DFT results

## thermal ALD of Ir on Ir(211) from IrCp(CO)2, then N2H4, doses: 10 Pa for 2 s then 100 Pa for 10 s, with 5 s purges
a mean-field microkinetic model on r2SCAN+rVV10//rev-vdW-DF2 (worse than guessing on published processes) results
remark: this model missed its lab check; every site acts as a step edge in the model; the precursor already loosens a ligand as it lands; the model has no sink for the precursor's carbon, so any that stays limits growth; no growth of Ir, with solid C favoured; that may be false, as this functional puts deposition too far uphill; a gap in growth may be false, as a full layer can jam in the model
net Ir growth per cycle at 200 °C: 0.00 atoms/nm²
net Ir growth per cycle at 300 °C: 0.0050 atoms/nm²